Within DD-PBE0 + transition-state theory with r2SCAN prefactors, H at an interstitial site in amorphous Sn-Zn oxide (Sn:Zn = 1:1 at. ratio) (155-atom sample no. 4) (remark: a learned potential made the glass; the activation energy is too high, to judge by measurements on In-Ga-Zn oxides) is found to have a log10 of the defect's diffusivity in cm²/s (at 200 °C, Fermi level at the conduction band minimum, with trapping at charge -1) of -14.6.

A surface Ga atom (bonded to 3 As, and to Cl of the adsorbate; 0.6 Å below the adsorbate-free surface's top heavy atom) beside intact adsorbed HfCl4 on bare In0.5Ga0.5As(110) surface (coverage 0.69 per nm²) was studied in r2SCAN ΔSCF on r2SCAN+rVV10 geometries (remark: its lab check passed, but had no case like this; the alloy is an ordered stand-in; its calibration, in a metal, may not carry over), where its core-level Ga 2p3/2 binding energy (from the vacuum level of the adsorbate-free surface, calibrated to one measured line) equals 1121.84 eV.